{"compound": "MgZr2", "space_group": "R-3m, No. 166", "system": "structure optimized with r2SCAN", "method": "PBEsol", "mean Fermi velocity [×10⁵ m/s]": 4.47}